DFT results

Crystal	Space group	Theory	Result
NaCrW2O8	P2/c	r²SCAN+U	net spin moment 0.00 Bohr magnetons per atom
rock-salt HoN	-	r2SCAN	−ΔE_rxn for O2 uptake 7.70 eV per molecule; first-step O2 uptake by mass 13.4 %
WNiLi4O6	No. 5	r2SCAN	volume 8.9 Å³/atom
HgMn4Te4	I4/mmm	HSE06	calculated band-gap energy 1.75 eV
PSF3	P21/c	r²SCAN+D3	volume 18.0 Å³/atom
Cu3InI6	P-31m	r²SCAN+rVV10	volume 31.1 Å³/atom
CsAsF6	No. 166	PBE	ΔEf -2.45 eV per atom
MnEu4S5	No. 87	PBE	net spin moment 2.30 Bohr magnetons per atom
Rh5Mg2H11	No. 119	r2SCAN	net spin moment 0.00 Bohr magnetons per atom
WCr3Li2O8	No. 9	r²SCAN+U	volumetric mass density 5.69 g/cm³; decomposition energy (negative if stable) 18 meV/atom
CuOs2NbTi4	No. 123	r2SCAN	shear modulus G 50.5 GPa; E 139 GPa
Yb2SrI6	No. 189	HSE06	calculated band-gap energy 3.23 eV